We ran CCSD(T)//PBE0-D3(BJ) on the gas-phase reaction Mo(EtCp)2H2 + NH3 → Mo(EtCp)H2(NH2) + EtCpH (remark: not checked against measurements) and found that its reaction enthalpy change, ΔH_rxn (298 K) is 231.3 kJ/mol.

We ran DFT (r2SCAN) on the P_Si–P_Si complex in beta-silicon nitride (charge -2, C1 symmetry, atom: the defect's P, with 4 N as neighbours) (remark: further local modes may be missing) and found that its on-site force constant along the stiffest axis (all other atoms fixed) is 65.8 eV/Å², its second-largest eigenvalue of the single-atom Hessian (all other atoms frozen) is 38.7 eV/Å² and its minimum principal value of the onsite force-constant tensor Φii (all other atoms clamped) is 36.0 eV/Å².

When Ti adatom on Al-terminated Al3Ti(110) is calculated with rev-vdW-DF2 (remark: this method missed its lab check), the formation energy against Ti(s) is 0.80 eV.

We ran rev-vdW-DF2 on *CH2NH → *CH2N + *H on the Al/Ni-terminated NiAl(110) facet (remark: this method missed its lab check) and found that its reaction barrier measured from the adsorbed reactant is 0.97 eV and its transition-state energy referenced to the vapour-phase reactant is -0.21 eV.